First-principles data

According to DFT (PBEsol), Au3Ag5 (Pm) (+2% uniaxial strain along [100], other dimensions held) has an average nearest-neighbor distance of 2.852 Å, a d$_{min}$(Au–first shell) of 2.852 Å and a longest Au bond length in the first coordination shell of 2.947 Å.

According to DFT (PBEsol), Mg$_2$Pb$_3$S$_4$Se (#44) (sheared by +0.75% between the [001] and [100] axes) has an average nearest-neighbor distance of 2.732 Å, a d$_{min}$(S–first shell) of 2.572 Å and a longest S bond length in the first coordination shell of 2.903 Å.

According to DFT (PBEsol), GaAl$_5$P$_6$ (#6) (at the lattice parameters of GaAl$_5$As$_6$) has an average nearest-neighbor distance of 2.458 Å and an average distance from the P site to its 4 nearest neighbors of 2.459 Å.

At the DFT (PBE) level, t-tellurium (uniaxial ε_[0001] = +3.6%, ε$_⊥$ = 0) shows an average nearest-neighbor distance of 2.896 Å, a d$_{min}$(Te–first shell) of 2.896 Å and a longest Te bond length in the first coordination shell of 2.896 Å.

According to DFT (r2SCAN), Ga3P2Sb (P3m1) (-3% biaxial strain in the (0001) plane, other dimensions held) has an average nearest-neighbor distance of 2.367 Å, a d$_{min}$(Ga–first shell) of 2.319 Å and a longest Ga bond length in the first coordination shell of 2.609 Å.

According to PBE+D3(BJ), SbB$_5$P$_6$ (#38) (at the lattice parameters of AlB$_5$P$_6$) has an average nearest-neighbor distance of 1.876 Å and an average distance from the Sb site to its 3 nearest neighbors of 2.288 Å.

At the DFT (PBE) level, Li$_4$In$_2$PbSn (#166) (at the lattice parameters of Li$_4$Cd$_2$PbSn) shows an average nearest-neighbor distance of 2.912 Å and an average distance from the In site to its 14 nearest neighbors of 3.135 Å.

According to DFT (r2SCAN), GaAlS$_3$ (#9) (+1.5% (001) biaxial strain, out-of-plane dimension fixed) has an average nearest-neighbor distance of 2.236 Å, a d$_{min}$(Al–first shell) of 2.187 Å and a longest Al bond length in the first coordination shell of 2.311 Å.

According to PBE+D3(BJ), WPBr (#187) (at the lattice parameters of WPI) has an average nearest-neighbor distance of 2.560 Å and an average distance from the Br site to its 3 nearest neighbors of 2.672 Å.

According to DFT (PBEsol), cubic perovskite cesium lead trifluoride (uniaxial ε_[001] = +1.5%, ε$_⊥$ = 0) has an average nearest-neighbor distance of 2.608 Å, a d$_{min}$(Pb–first shell) of 2.402 Å and a longest Pb bond length in the first coordination shell of 2.438 Å.

At the DFT (r2SCAN) level, La$_3$Ru$_8$B$_6$ (#69) (sheared by +3.6% between the [100] and [001] axes) shows an average nearest-neighbor distance of 2.307 Å, a d$_{min}$(La–first shell) of 3.045 Å and a longest La bond length in the first coordination shell of 3.729 Å.

According to DFT (PBEsol), Mn$_3$InC (#221) (at the lattice parameters of Ti$_3$InC) has an average nearest-neighbor distance of 2.273 Å and an average distance from the Mn site to its 2 nearest neighbors of 2.099 Å.

According to DFT (PBE), a 2D sheet of gallium(III) nitride (GaN) has an average nearest-neighbor distance of 1.857 Å, a thickness d from the bottommost to the topmost atom of 0.000 Å, a lattice constant a of 3.216 Å and an average distance from the Ga site to its 3 nearest neighbors of 1.857 Å.

According to DFT (r2SCAN), TaWMo$_2$ (#10) (+2% (001) biaxial strain, out-of-plane dimension fixed) has an average nearest-neighbor distance of 2.775 Å, a d$_{min}$(Mo–first shell) of 2.774 Å and a longest Mo bond length in the first coordination shell of 2.830 Å.

According to DFT (LDA), ScInN$_2$ (#12) (+2.25% (001) biaxial strain, out-of-plane dimension fixed) has an average nearest-neighbor distance of 2.260 Å, a d$_{min}$(N–first shell) of 2.219 Å and a longest N bond length in the first coordination shell of 2.362 Å.

According to DFT (PBE), NbWCN (#25) (sheared by +1.5% between the [001] and [010] axes) has an average nearest-neighbor distance of 2.195 Å, a d$_{min}$(Nb–first shell) of 2.241 Å and a longest Nb bond length in the first coordination shell of 2.260 Å.

According to DFT (LDA), a 2D sheet of Pb$_2$SSe (under an in-plane biaxial strain of +1%) has an average nearest-neighbor distance of 2.705 Å, a thickness d from the bottommost to the topmost atom of 2.830 Å, a d$_{min}$(S–first shell) of 2.644 Å and a longest S bond length in the first coordination shell of 2.960 Å.

According to DFT (r2SCAN), Nb4C3Si (P63/mmc) (-3% uniaxial strain along [0001], other dimensions held) has an average nearest-neighbor distance of 2.252 Å, a d$_{min}$(C–first shell) of 2.182 Å and a longest C bond length in the first coordination shell of 2.248 Å.

According to DFT (PBEsol), Sc3Al2N5 (R-3m) (-1.5% uniaxial strain along [0001], other dimensions held) has an average nearest-neighbor distance of 2.135 Å, a d$_{min}$(Al–first shell) of 2.079 Å and a longest Al bond length in the first coordination shell of 2.100 Å.

At the DFT (PBE) level, a sheet of Bi4Te3Se3 shows an average nearest-neighbor distance of 2.981 Å, a thickness d from the bottommost to the topmost atom of 7.449 Å, a lattice constant a of 4.306 Å, a b-axis lattice constant of 7.465 Å and an average first-shell bond length around the Te site of 3.159 Å.

According to DFT (PBE), B20 NiSi (P213) (+3% uniaxial strain along [110], other dimensions held) has an average nearest-neighbor distance of 2.388 Å, a d$_{min}$(Si–first shell) of 2.370 Å and a longest Si bond length in the first coordination shell of 2.495 Å.

At the DFT (PBE) level, HgZnS$_2$ (#166) (at the lattice parameters of CdZnS$_2$) shows an average nearest-neighbor distance of 2.604 Å and an average distance from the Hg site to its 6 nearest neighbors of 2.760 Å.

According to DFT (LDA), Zr$_6$C$_5$N (#12) (at the lattice parameters of Ti$_6$C$_5$N) has an average nearest-neighbor distance of 2.116 Å and an average distance from the Zr site to its 6 nearest neighbors of 2.123 Å.

According to DFT (PBE), MnZn$_5$O$_6$ (#156) (uniaxial ε_[11$\bar{2}$0] = +3%, ε$_⊥$ = 0) has an average nearest-neighbor distance of 2.028 Å, a d$_{min}$(Mn–first shell) of 2.050 Å and a longest Mn bond length in the first coordination shell of 2.063 Å.

At the DFT (LDA) level, Gd2O3 (P-3m1) (on the lattice of Y2O3) shows an average nearest-neighbor distance of 2.246 Å and an average distance from the Gd site to its 7 nearest neighbors of 2.336 Å.

According to DFT (PBEsol), a 2D sheet of Mn$_2$AsPSe$_6$ (at the lattice parameters of Mn$_2$AsPS$_6$) has an average nearest-neighbor distance of 2.376 Å, a thickness d from the bottommost to the topmost atom of 4.133 Å and an average first-shell bond length around the Se site of 2.403 Å.

According to DFT (PBE), palladium disulfide (PdS$_2$) (#205) (at the lattice parameters of PdSe$_2$) has an average nearest-neighbor distance of 2.270 Å and an average distance from the S site to its 4 nearest neighbors of 2.522 Å.

According to DFT (r2SCAN), Nb$_3$TaO$_8$ (#21) (+2% (100) biaxial strain, out-of-plane dimension fixed) has an average nearest-neighbor distance of 1.996 Å, a d$_{min}$(Nb–first shell) of 1.959 Å and a longest Nb bond length in the first coordination shell of 2.256 Å.

According to DFT (PBEsol), Co4Cu3 (P3m1) (+3% shear strain between [1-100] and [11-20]) has an average nearest-neighbor distance of 2.414 Å, a d$_{min}$(Cu–first shell) of 2.438 Å and a longest Cu bond length in the first coordination shell of 2.548 Å.

At the DFT (PBE) level, YGa$_3$N$_4$ (#65) (at the lattice parameters of YSc$_3$N$_4$) shows an average nearest-neighbor distance of 2.255 Å and an average distance from the Ga site to its 6 nearest neighbors of 2.284 Å.

According to DFT (PBEsol), L12 ScIr3 (Pm-3m) (on the lattice of ScPt3) has an average nearest-neighbor distance of 2.791 Å and an average distance from the Ir site to its 12 nearest neighbors of 2.791 Å.

At the r2SCAN+D3(BJ) level, W$_4$S$_3$Se$_4$Te (#8) (uniaxial ε_[010] = +1.6%, ε$_⊥$ = 0) shows an average nearest-neighbor distance of 2.473 Å, a d$_{min}$(Te–first shell) of 2.696 Å and a longest Te bond length in the first coordination shell of 2.704 Å.